First-principles data

crystal & space group & case & theory & remark & result \\
\hline
zircon (ZrSiO$_{4}$) & - & oxygen–silicon divacancy (v$_\text{O}$–v$_\text{Si}$), defect charge -1, electron spin 1/2, point symmetry ~C1 & PBEsol on HSE06 geometries & this charge is never the stable one & summed spin population Σρ(O) 0.99 electrons; summed spin population Σρ(Si) 0.01 electrons; summed spin population Σρ(Zr) 0.00 electrons \\
zinc monoxide (ZnO) & - & substitutional vanadium impurity at the zinc site, q = +1, S = 1, approx. C3v & PBEsol on HSE06 geometries & - & summed spin population Σρ(O) 0.20 electrons; summed spin population Σρ(V) 1.67 electrons; summed spin population Σρ(Zn) 0.13 electrons \\
cubic yttrium sesquioxide & #206 & oxygen–yttrium divacancy (v$_\text{O}$–v$_\text{Y}$), charge state 0, total spin 1/2, Y site with CN = 6 (avg. Y–O 2.28 Å), point group ≈ C1 & r²SCAN on HSE06 geometries & this charge is never the stable one & summed spin population Σρ(O) 1.03 electrons; summed spin population Σρ(Y) -0.03 electrons \\